DFT results

At the ωB97M-V//r²SCAN+rVV10 level, the reaction Fe(CO)5 → Fe(CO)4* + CO (neutral ligand's displacement) on hydroxylated (0001) surface of α-Al2O3 with a bridging OH density of 15.3 nm⁻² (A = 1.37 nm² per surface cell) (remark: not checked against measurements) shows a reactant adsorption energy (negative if bound) of -0.64 eV, an energy of the separated products relative to the separated reactants of 0.48 eV, a reaction energy to the adsorbed product state, referenced to the separated reactants, before desorption of 0.25 eV and an E_des (product) of 0.23 eV.

At the RPBE//r²SCAN+rVV10 level, the reaction O-La(iPrCp)2* + O3 → O-La(iPrCp)(iPrCpO3)* (oxidant's insertion; following O-H* + La(iPrCp)3 → O-La(iPrCp)2* + iPrCpH; the grafted La is bonded to two O and two OH of the surface) on hydroxylated (101) surface of α-cristobalite SiO2, 4.9 OH nm⁻², all single silanols (A = 1.63 nm² per surface cell) (remark: not checked against measurements; an electron probably moves on adsorption; the reference surface relaxed to a lower form; the surface has already gained unpaired spins) shows a reactant adsorption energy (negative if bound) of -0.32 eV.

According to HSE06-D3(BJ)//r²SCAN+rVV10, the etch step (*Ge)2(*GeH)GeBr + H2O(g) → (*Ge)2GeBr(OH) + *GeH2 (H2O breaking the Ge-Ge dimer bond) on Ge(100)-(2×1), with one H on each dimer atom (1.28 nm² cell) (remark: not checked against measurements) has an E_ads of the reactant (negative if bound) of -0.26 eV and a reaction energy ΔE_r (product relative to isolated reactants) of 0.08 eV.

According to RPBE//r²SCAN+rVV10, the reaction PH2C(CH3)3(g) → PH2* + C(CH3)3* (dissociative adsorption) at neighbouring atoms of two dimers in one row (bare Si and bare Si) on otherwise H-passivated Si(001)-2×1 surface (A = 2.36 nm² per surface cell) (remark: not checked against measurements) has a reactant adsorption energy (negative if bound) of -0.66 eV and a ΔE_rxn from the separated reactants to the product of -1.67 eV.

According to ωB97M-V//r²SCAN+rVV10, the ligand transfer Cl* + HBr → Br* + HCl, which hands Br to a top Hf atom (originally bonded to 4 O and 3 Cl) on Cl-terminated m-HfO2(-111) (9.2 Cl nm⁻²) (surface area of 1.31 nm² per cell) (remark: not checked against measurements; includes the strain of a crowded layer) has a reactant adsorption energy before reaction (negative means binding) of -0.23 eV.

At the rev-vdW-DF2//r²SCAN+rVV10 level, the reaction SiMe3(NMe2) → SiMe3* + NMe2* (dissociative adsorption) on clean Ni(111) (A = 0.83 nm² per surface cell) (remark: not checked against measurements) shows a reactant adsorption energy (negative if bound) of -0.94 eV and an energy of reaction from isolated reactants to product, at the best site identified of -1.09 eV.

At the HSE06-D3(BJ)//r²SCAN+rVV10 level, the etch step (*N)2(*NH)Si(NH2) + HF(g) → (*N)(*NH)SiF(NH2) + *NH (HF breaking the Si-N back bond (to *N)) on amorphous Si3N4 with 4.3 NH2 and 4.3 NH per nm² (at the Si that starts bonded to N at 1.71, N at 1.71, N at 1.81 and N at 1.85 Å, whose 1.85 Å bond breaks, 1.16 nm² cell) (remark: not checked against measurements; one patch of a glass that a learned potential made; one site of one small amorphous model; the surface is metastable, as it has a lower form) shows an E_ads of the reactant (negative if bound) of -0.89 eV.

According to rev-vdW-DF2//r²SCAN+rVV10, the reaction SiH2Cl2(g) → SiHCl2* + H* (dissociative adsorption) at the two atoms of one dimer (bare Si and bare Si) on otherwise H-covered 3C-SiC(001)-2×1 (1.52 nm² cell) (remark: not checked against measurements) has a reactant adsorption energy (negative if bound) of -0.46 eV and a ΔE_rxn from the separated reactants to the product of -2.86 eV.

At the r²SCAN+rVV10 level, the reaction H2(g) + CH3* → H* + CH4(g) (exchange with a surface group; the molecule's H atom bonds to the surface group's C atom, and the rest of the molecule stays on the surface) at a surface In atom on otherwise clean InSb(110) (a neighbouring Sb bears H, 1.80 nm² cell) (remark: not checked against measurements) shows a reactant adsorption energy (negative if bound) of -0.08 eV, an energy of the separated products relative to the separated reactants of -0.15 eV, a reaction energy to the adsorbed product state, referenced to the separated reactants, before desorption of -0.36 eV and an E_des (product) of 0.21 eV.

According to RPBE//r²SCAN+rVV10, the reaction Si2H6(g) → SiH3* + SiH3* (dissociative adsorption; SiH3 goes to the Ga atom and SiH3 to the As atom) at two bonded surface atoms (bare Ga and bare As) on clean GaAs(111)A-(2×2) surface (A = 1.66 nm² per surface cell) (remark: not checked against measurements) has a reactant adsorption energy (negative if bound) of 0.27 eV and a ΔE_rxn from the separated reactants to the product of 0.57 eV.

At the HSE06-D3(BJ)//r²SCAN+rVV10 level, the ligand transfer F* + AlH(CH3)2 → H* + AlF(CH3)2, which hands H to a top Hf atom (originally bonded to 6 F) on non-crystalline HfF4 (surface area of 1.39 nm² per cell) (remark: not checked against measurements; one site of one small amorphous model) shows a reactant adsorption energy before reaction (negative means binding) of -1.88 eV, a ΔE (separated reactants → separated products) of 0.37 eV, a reaction energy to the adsorbed products, referenced to the separated reactants, excluding desorption of -1.43 eV and a reaction energy of the product desorption step of 1.80 eV.

At the RPBE//r²SCAN+rVV10 level, the reaction Zn(C2H5)2(g) → ZnC2H5* + C2H5* (dissociative adsorption; ZnC2H5 goes to the Al adatom and C2H5 to the Al rest atom) at an adatom and the nearest rest atom (bare Al and bare Al) on bare AlN(0001) with a (2×2) Al adatom reconstruction (in-plane supercell area of 1.00 nm²) (remark: not checked against measurements) shows an E_ads before reaction (negative = bound) of 0.35 eV and a ΔE_rxn (separated reactants → product) of -0.96 eV.

According to rev-vdW-DF2//r²SCAN+rVV10, the reaction H2 → H* + H* (dissociative adsorption) on clean Ag(111) (A = 1.15 nm² per surface cell) (remark: not checked against measurements) has a reactant adsorption energy (negative if bound) of -0.02 eV, a ΔE_rxn from the separated reactants to the product of 0.70 eV and an energy of reaction from isolated reactants to product, at the best site identified of 0.38 eV.

According to HSE06-D3(BJ)//r²SCAN+rVV10, the ligand transfer F* + SiHCl(CH3)2 → H* + SiFCl(CH3)2, which hands H to a top Zn atom (originally bonded to 5 F) on ZnF2(110) (surface area of 1.65 nm² per cell) (remark: not checked against measurements) has a reactant adsorption energy before reaction (negative means binding) of -1.06 eV, a ΔE (separated reactants → separated products) of -0.07 eV, a reaction energy to the adsorbed products, referenced to the separated reactants, excluding desorption of -1.14 eV and a reaction energy of the product desorption step of 1.08 eV.

At the HSE06-D3(BJ)//r²SCAN+rVV10 level, the etch step HF(g) → F (on 3 Zn) + H (on 1 O), with the surface's O-Zn parted (HF splitting its H-F bond, starting over Zn and O) on fluorinated wurtzite ZnO(10-10), with 11.9 F per nm² (1.34 nm² cell) (remark: not checked against measurements; the surface is metastable, as it has a lower form) shows an E_ads of the reactant (negative if bound) of -0.43 eV and a reaction energy ΔE_r (product relative to isolated reactants) of -0.84 eV.

According to rev-vdW-DF2//r²SCAN+rVV10, the etch step (*Ge)(*Si)GeCl2 + H(g) → (*Ge)GeHCl2 + *Si• (H• breaking the Ge-Si back bond, from the Ge side; once the site has reacted with 1 Cl2) on Si0.5Ge0.5(100)-(2×1):Cl (one Cl per dimer atom) (at a site with one Ge that starts bonded to Cl at 2.18, Cl at 2.27, Si at 2.44 and Ge at 2.52 Å, whose 2.44 Å bond breaks, 1.22 nm² cell) (remark: not checked against measurements; includes the strain of a crowded layer; one random arrangement of the alloy) has an E_ads of the reactant (negative if bound) of -0.07 eV, a reaction energy ΔE_r (product relative to isolated reactants) of -1.46 eV and a ΔE_r for the best of the sites examined (separated reactants to product) of -2.00 eV.